Simulation summary

Within PET-OMAD-S (machine-learned potential), AlGa3PSb3 (space group Pm) is found to have a bulk modulus of 54 GPa.
An isolated sheet of Mo2SeSTe2 was studied in GGA-PBE, where its lattice parameter a equals 3.400 angstrom, its mean distance to the closest neighbouring atom equals 2.548 angstrom, its thickness t measured between outermost atomic centres equals 3.545 angstrom, its mean S–neighbor distance (3 nearest neighbors) equals 2.430 angstrom and its mean Se–neighbor distance (3 nearest neighbors) equals 2.566 angstrom.